## free-standing TiO2(101) thin film (rutile, P42/mnm, 2 cation layers), before adsorption
r2SCAN+rVV10 results
remark: not checked against measurements
cation-plane spacing d(1–2), numbered from the outermost plane, mean of top and bottom: 2.246 Å

## free-standing (111) slab of polar orthorhombic (Pca21) HfO2 with 5 cation layers, polar axis along c, 3 NH3 adsorbed on each surface per 45 Å² cell
r2SCAN+rVV10 results
remark: not checked against measurements
cation sublattice layer spacing L1–L2 (L1 at the positive face of the polarization P): 2.875 Å
cation sublattice layer spacing L2–L3 (L1 at the positive face of the polarization P): 2.967 Å
cation sublattice layer spacing L3–L4 (L1 at the positive face of the polarization P): 2.958 Å
cation sublattice layer spacing L4–L5 (L1 at the positive face of the polarization P): 2.937 Å

## free-standing (100) film of 2 cation layers cut from body-centred tetragonal (P42/mnm) GaN, indexing cell: 5.5 × 5.5 × 3.2 Å, adsorbates: none
r2SCAN+rVV10 results
remark: not checked against measurements
cation-plane spacing d(1–2), numbered from the outermost plane, mean of top and bottom: 2.473 Å

## unsupported 2-cation-layer ZrO2 (110) slab cleaved from the tetragonal P42/nmc phase, indices based on a 3.6 × 3.6 × 5.2 Å unit cell, bare surfaces, symmetry preserved
r2SCAN+rVV10 results
remark: not checked against measurements; keeps its phase only while its symmetry is held
cation-plane spacing d(1–2), numbered from the outermost plane, mean of top and bottom: 2.631 Å

## unsupported 12-cation-layer Hf0.5Zr0.5O2 (210) slab cleaved from the antipolar Pbca phase, indices based on a 10.0 × 5.2 × 5.1 Å unit cell, layered Hf/Zr ordering, bare surfaces
r2SCAN+rVV10 results
remark: not checked against measurements
cation interlayer distance d_1,2, counted from the higher-vacuum-level face: 1.285 Å
cation interlayer distance d_2,3, counted from the higher-vacuum-level face: 2.230 Å
cation interlayer distance d_3,4, counted from the higher-vacuum-level face: 1.489 Å
cation interlayer distance d_4,5, counted from the higher-vacuum-level face: 2.093 Å
cation interlayer distance d_5,6, counted from the higher-vacuum-level face: 1.545 Å
cation interlayer distance d_6,7, counted from the higher-vacuum-level face: 2.073 Å

## free-standing (0001)-cut membrane of corundum-structured Al2O3 (R-3c) comprising 8 cationic layers, indexing cell 4.8 Å × 4.8 Å × 13.0 Å, H2O uptake of 1 per 20 Å² per side
r2SCAN+rVV10 results
remark: not checked against measurements
cation-plane spacing d(1–2), numbered from the outermost plane, mean of top and bottom: 1.995 Å
cation-plane spacing d(2–3), numbered from the outermost plane, mean of top and bottom: 2.213 Å
cation-plane spacing d(3–4), numbered from the outermost plane, mean of top and bottom: 2.157 Å
cation-plane spacing d(4–5), numbered from the outermost plane, mean of top and bottom: 2.158 Å

## a free-standing (010) film of 10 cation layers cut from β (C2/m) Ga2O3, indexed on a 12.2 × 3.0 × 5.8 Å cell, at -2% biaxial strain, bare
r2SCAN+rVV10 results
remark: not checked against measurements
cation-plane spacing d(1–2), numbered from the outermost plane, mean of top and bottom: 1.764 Å
cation-plane spacing d(2–3), numbered from the outermost plane, mean of top and bottom: 1.468 Å
cation-plane spacing d(3–4), numbered from the outermost plane, mean of top and bottom: 1.590 Å
cation-plane spacing d(4–5), numbered from the outermost plane, mean of top and bottom: 1.520 Å
cation-plane spacing d(5–6), numbered from the outermost plane, mean of top and bottom: 1.560 Å